DFT results

Formula	Symmetry	Case	Functional	a [Å]	c lattice constant [Å]	Theoretical density [g/cm^3]	Average nearest-neighbour interatomic distance [Å]	Minimum first-shell distance around Te [Å]	d_max from Te to its first coordination shell [Å]
Se1 Si1 Ta2 Te1	P3m1, trigonal	under uniaxial strain of -1% in the [1-100] direction	r2SCAN+D3(BJ)	3.610	9.441	9.243	2.585	2.823	2.831